Computed values

zincblende Si$_{0.5}$Ge$_{0.5}$
functional: PBEsol
E − E(Imm2): 5.94 meV per atom